When S on F's site in orthorhombic BaF2 in Pnma (site 4c at 0.47 0.25 0.83) is calculated with r2SCAN with HSE06 band edges (remark: further charges may be stable), the zero phonon line (electron capture at charge 0) is 4.75 eV, the relaxation energy (electron capture at charge 0) is 1.16 eV, the mean phonon energy (electron capture at charge 0) is 32 meV, the lower bound on the Huang Rhys factor (electron capture at charge 0) is 36.0, the classical barrier to nonradiative capture (electron capture at charge 0) is 2.76 eV and the emission peak if radiative (electron capture at charge 0) is 3.58 eV.